Calculated properties

crystal, symmetry, system, method, remark, result
gas-phase dissociative ionization e⁻ + TaCl4(OSiMe3) → TaCl4⁺ + OSiMe3 + 2 e⁻, -, -, ωB97M-V//ωB97X-D3(BJ), not checked against measurements, thermodynamic threshold energy at 0 K 12.10 eV
"aqueous Hf(OH)3-OHf(OH)3 + HF2⁻ reaction (Hf–O cleavage, HfO2 cluster model)", -, "no further explicit waters, etchant at 1 mol/L, a path on which the metal first binds the new group", PBE0-D3(BJ)/SMD//B3LYP-D4, "this method missed its lab check; a structure keeps a stray imaginary mode; includes the metal's uptake of water; the metal may hold too few waters; with so few waters the separated reactants lie too high, so the etchant seems too reactive; forms with a further bridge, which can be much lower, were left out", "Gibbs free energy at 25 °C of the 3rd intermediate (bond uncleaved, newly coordinated non-aqua ligand on the metal) minus that of the isolated reactants -96.2 kJ mol⁻¹"
"dissociative electron ionisation of an isolated CuCl(PF3) molecule giving neutral Cu(PF3), Cl⁺ and 2 outgoing electrons", -, -, r²SCAN-D4//ωB97X-D3(BJ), not checked against measurements, thermodynamic threshold energy at 0 K 18.09 eV
tetragonal Mo5Si3 (pentamolybdenum trisilicide), #140, Mo_i defect, DFT (r2SCAN), not checked against measurements; its lowest form is Mo on Si's site plus Si interstitial, "ΔV_m for basal-plane hops 2.5 Å^3; effective attempt frequency from the Vineyard formula, within the basal plane 1.8 THz; modulus of the saddle-point imaginary phonon frequency for migration perpendicular to the c axis 2.4 THz"
a-SiO2 with a surface Si-CH3 concentration of 4.1 × 10¹⁴ cm⁻², -, "etch step (*O)3Si(CH3) + HCl(g) → (*O)3SiCl + CH4(g) (HCl replacing CH3), Si site with initial Si-O bond lengths of 1.61, 1.64 and 1.66 Å and Si-C of 1.84 Å, cleavage of the 1.84 Å bond, 1.45 nm² surface cell", r²SCAN+rVV10, one patch of a glass that a learned potential made; one site of one small amorphous model, zero-point contribution to the activation barrier measured from the adsorbed reactant -0.03 eV; transition-state ZPVE relative to that of the separated reactants 0.02 eV; ZPE(adsorbed reactant state) − ZPE(separated reactants) 0.04 eV
gas-phase reaction Al(CH3)3 + SiH3NHSiH3 → Al(N(SiH3)2)(CH3)2 + CH4, -, second reactant: a molecular model of an imide bridge; surface modeled: silicon nitride, transition-state theory with Eckart tunneling on PBE0-D3(BJ)//ωB97X-D3(BJ), not checked against measurements, log₁₀ of the rate coefficient in cm³ molecule⁻¹ s⁻¹ at 100 °C in the high-pressure limit -16.0; log₁₀ of the rate coefficient in cm³ molecule⁻¹ s⁻¹ at 200 °C in the high-pressure limit -15.8; log₁₀ of the rate coefficient in cm³ molecule⁻¹ s⁻¹ at 300 °C in the high-pressure limit -15.6; log₁₀ of the rate coefficient in cm³ molecule⁻¹ s⁻¹ at 400 °C in the high-pressure limit -15.5
TiN(110)/wz-AlN(0001)/TiN(110) stack in short circuit, -, "MFM stack with abrupt interfaces, single-domain FE of 8 cation layers, rock-salt-phase TiN strained to the FE lattice", r²SCAN+rVV10, not checked against measurements; the electrode is strained by up to 6.0%, out-of-plane electric field E_z inside the film (negative if antiparallel to P) -8.4 MV/cm
O-vacancy defect in an a-Ga-Zn-O film composition of Ga:Zn = 1:5 (atomic), -, "150-atom supercell, sample 7, E_F at the CBM, referenced to ½O2", HISS, a learned potential made the glass; not checked against measurements; corrected for the glass's own relaxation, "sum of the lowest formation energy and the long-range migration barrier, charge +2 4.94 eV"
carbon-doped oxide (SiCOH) with one CH3 per Si (amorphous Si22C22O33H66 model), -, "reaction Si-CH3 + NH3 → Si-NH2 + CH4 of one molecule with one Si-CH3 bond, a single 1.84 Å bond, picked for its low TS energy, between the attacked Si (bound to 3 O, 1 C) and the leaving C (bound to 3 H, 1 Si, angles to the bond 110°, 111°, 113°)", r²SCAN+rVV10, "barely checked against measurements; the glass is a bond-switching model; probably about 0.2 eV too low, to judge by coupled cluster on molecules", transition state energy E_TS (referenced to the free gas and pristine glass) 1.93 eV; activation energy E_a from the lowest-energy pre-reaction state at the bond 2.09 eV
Mg-doped 180° (010) domain wall (Mg on the Hf site) in the polar orthorhombic Pca2_1 phase of HfO2, -, "Pbca-type wall (tetragonal X_2⁻ mode changes sign, polar layers in register), net charge -2, defect at fractional position (0, 0, 0) of the nonpolar parent, wall area 53 Å² per defect, wall migration by the shift-across path (O crosses the cation plane)", r²SCAN+rVV10, "not checked against measurements; uncorrected for its images' field, which can attract the wall", "activation energy for the domain wall to step through the defect (easier direction) 0.943 eV; barrier to the wall stepping through the defect in the less favorable direction 1.004 eV; maximum cumulative energy rise as the domain wall passes the defect, easier direction 0.971 eV; E_a for domain-wall motion past the defect (overall, hard direction) 1.004 eV"
cubic Ir (iridium), #225, germanium on the iridium sublattice at the γ_us configuration for (111) slip by 1/6[11-2], DFT (r2SCAN), -, Bader charge on Ge at the site closest to the fault plane 0.68 e; nearest-neighbor distance of Ge on the site nearest the fault plane 2.649 Å; QTAIM charge of Ge at a site remote from the fault 0.72 e; Ge nearest-neighbour distance far from the fault plane 2.715 Å; relaxation volume Ω_rel in the bulk-like region distant from the fault 0.2 Å^3
CH3CCHC(CH2)O(ads) → CH2CCHC(CH2)O(ads) + H(ads) on the Mo(110) surface, -, -, harmonic transition-state theory on r²SCAN+rVV10//rev-vdW-DF2, the same calculation in rev-vdW-DF2 missed its lab check on barriers, log10 k_fwd (s⁻¹) at 200 °C 8.4; log10 k_fwd (s⁻¹) at 300 °C 9.2; log10 k_fwd (s⁻¹) at 400 °C 9.8; log10 of the reverse reaction rate per site in s⁻¹ at unit coverages and 300 °C 6.4